DFT results

Calculations on monoclinic ordered NaAgBr1.5I0.5 [C2] with HSE06 (remark: doubtful: it includes the strain energy of another functional's geometry) yield an enthalpy of mixing ΔH_mix from the I-42m end members Ag4Br3I and Na4Br3I of -2.550 meV atom⁻¹.